Computed values

Ti₃Co₄Ga in R3̄m, no. 166 by r2SCAN meta-GGA → G 103 GPa, Young modulus 257 GPa
CaNdNi₄P₄ in P4/mmm, no. 123 by r2SCAN meta-GGA → G 84 GPa, Young modulus 208 GPa
K₂Hf₃Pd₉P₇ in P6̄, no. 174 by r2SCAN meta-GGA → G 57 GPa, Young modulus 148 GPa
In₄AsSe₃ in I4/mmm, no. 139 by r2SCAN+rVV10 → G 28 GPa, Young modulus 73 GPa
Zr₃Nb₂Ga₃C in P6₃/mcm, no. 193 by r2SCAN meta-GGA → G 92 GPa, Young modulus 228 GPa
Ta₃Co₂Sb₂ in I4/mmm, no. 139 by r2SCAN meta-GGA → G 25 GPa, Young modulus 64 GPa
Ba₄Mn₄MoO₃(PO₄)(P₂O₇)₃ in P1, no. 1 by r2SCAN+U → G 24 GPa, Young modulus 63 GPa
ScHfSi2 in Amm2 by r2SCAN meta-GGA → G 87 GPa, Young modulus 213 GPa
Mn3Fe2GeSi2 in Cmcm by r2SCAN meta-GGA → G 73 GPa, Young modulus 185 GPa
Na2MoO4 in Fddd by r2SCAN meta-GGA → G 15 GPa, Young modulus 39 GPa
Sc₅N₇ in P4/mmm, no. 123 by r2SCAN+rVV10 → G 55 GPa, Young modulus 145 GPa
Al₃ReO₆ in R3̄, no. 148 by r2SCAN meta-GGA → G 155 GPa, Young modulus 388 GPa
PbCd₂HfO₆ in R3, no. 146 by r2SCAN meta-GGA → G 46 GPa, Young modulus 125 GPa
KSiAsTe in Pca21 by r2SCAN meta-GGA → G 14 GPa, Young modulus 35 GPa
Mg4ZnSe5 in R3m by r2SCAN+rVV10 → G 19 GPa, Young modulus 50 GPa
HfS in Fm3̄m, no. 225 by r2SCAN meta-GGA → G 51 GPa, Young modulus 138 GPa